[r2SCAN on HSE06 geometries] monoclinic ZrO2 [P21/c], Cr on Zr's site, charge 0, spin 1, about C1 symmetry, nucleus: Cr with 6 O at 1.79 to 2.33 Å, part of the defect and with the most spin (remark: not checked against measurements): ⁵³Cr quadrupole coupling constant = 17.2 MHz
[r2SCAN+rVV10] amorphous InGaZnO4 with 6.9 OH per nm², band of the symmetric C-H stretch of CH3 bonded to Sn (2 modes per cell) at the reacting site after the step O-SnMe3* + H2O → O-SnMe2(OH)* + CH4 (earlier: SnMe4 binds at O-H and loses Me as CH4), 1.2 nm² cell (remark: one small patch, and a learned potential made the glass; the product may have lower forms): average bond length for the stretching mode = 1.091 Å, Cartesian force constant of the bonded pair projected onto the bond axis = 31.1 eV/Å²
[TASK on r2SCAN geometries] Zn2SnO4 (P4122) with Mo on 25% of the Sn sites (3.1×10²¹ cm⁻³), periodic array of neutral dopants, at the undoped r2SCAN lattice, no spin-orbit coupling (remark: not checked against measurements): projection of the CBM state onto Mo = 2.9 %, CBM spin splitting (minority − majority) = 0.043 eV
[r2SCAN] O_N close to the SiO2–Si3N4 interface, 2.4 Å into the amorphous Si3N4 from interface 2, at a site bonded to 3 Si, Fermi level at the VBM of amorphous Si3N4, against O2 molecules and N2 molecules (remark: one site in one model; not checked against measurements): formation energy of the +1 charge state = -2.71 eV